Nb2AlC MAX phase in P63/mmc, +1.5% biaxial strain in the (0001) plane; DFT (PBE); density of states within about 0.2 eV of the Fermi energy 0.419 states/eV per atom; E(ε) − E(0) 6.211 meV/atom; average of the two in-plane principal stresses (tension taken as positive) 4.370 GPa
ordered Hf0.5Ti0.5N in C2/m, no. 12; DFT (PBE); volume 10.8 Å³ per atom